DFT results

OFR2 gives Sr2Cd4AlInSi2 (space group C2) (at 0.5 GPa) a volume of 23.1 Å³/atom.

DFT-LDA predicts that rhombohedral TlSrSCl (space group R3m) (remark: doubtful: it includes the strain energy of another functional's geometry) has a formation energy of -1.67 eV/atom.